DFT results

crystal, space group, case, method, density of electronic states g(E) within roughly 0.2 eV on either side of the Fermi level [states/eV per atom], spin polarization near the Fermi level [%], largest on-site spin moment [Bohr magnetons], total energy per atom referenced to zero strain [meV/atom], average in-plane stress (tensile positive) [GPa]
rhombohedral Ni4PtFe3, No. 166, biaxially strained by +2.25% in the (0001) plane, DFT-PBEsol, 1.019, -69.40, 2.704, 14.22, 8.884